Calculated properties

BiISe (space group Pnma, No. 62); rev-vdW-DF2; average electron effective mass 0.27 m_0
CsF₂K₃O₆P₂ (space group Pmn2₁, No. 31); LAK; average electron effective mass 0.50 m_0
AlGa₂In₂N₆Sc (space group Cm, No. 8); rev-vdW-DF2; average electron effective mass 0.17 m_0
Hf₃Se₅Te (space group R3, No. 146); r2SCAN+rVV10; average electron effective mass 0.41 m_0
GeLuO₇SiY (space group P1, No. 1); mBJ; average electron effective mass 0.58 m_0
Cd₂MgO₂S₂Zn (space group Amm2, No. 38); r2SCAN+rVV10; average electron effective mass 0.20 m_0
Ca₂O₆SnTi (space group I4/m, No. 87); PBEsol+U; average electron effective mass 0.63 m_0
ordered Hf₀.₅Zr₀.₅S₂ (space group C2/m, No. 12), two-dimensional (2D) nanosheet, 1 monolayer; LDA (remark: doubtful); average electron effective mass 0.44 m_0
F₃LiV (space group R3c, No. 161); PBEsol+U; average electron effective mass 0.60 m_0
In2SeS (space group P-3m1), sheet, 1 layer; PBE+D3(BJ); average electron effective mass 0.22 m_0
1T-S₂Sn, two-dimensional (2D) nanosheet, 1 monolayer; LDA (VWN); average electron effective mass 0.37 m_0
MoSe₆Te₂W₃, two-dimensional (2D) nanosheet; PBE; average electron effective mass 0.43 m_0
AlGaN₁₀Sc₈ (space group P-1, No. 2); LDA (remark: doubtful: the gap is so narrow that the bands may be inverted); average electron effective mass 0.27 m_0
As₄B₃Ga (space group P-43m, No. 215); mBJ; average electron effective mass 0.28 m_0
As₂P₂TlY₃Zn (space group Cmm2, No. 35); PBE; average electron effective mass 0.73 m_0
BiI₂SbSe₂ (space group Pmc2₁, No. 26); PBE+D3(BJ); average electron effective mass 0.26 m_0
CdMg₂O₆Zn₃ (space group R3, No. 146); vdW-DF2; average electron effective mass 0.21 m_0
t-BaF₄Sn, two-dimensional (2D) nanosheet, 2L; PBEsol+D3; average electron effective mass 0.43 m_0
β-BrNZr, two-dimensional (2D) nanosheet, 2L; PBE+D3(BJ); average electron effective mass 0.58 m_0
CdMg3O4 (space group Amm2); LDA; average electron effective mass 0.30 m_0
C₉GeSi₅Sn₃ (space group P31m, No. 157); PBEsol; average electron effective mass 0.31 m_0
Ga₄Nb₃O₁₆Ta (space group I-42m, No. 121); PBEsol; average electron effective mass 0.54 m_0
AsC₂Mn₂Na₆O₁₄P (space group Pm, No. 6); optB86b-vdW; average electron effective mass 0.57 m_0
BiSSbTe₂ (space group C2/m, No. 12); LDA; average electron effective mass 0.15 m_0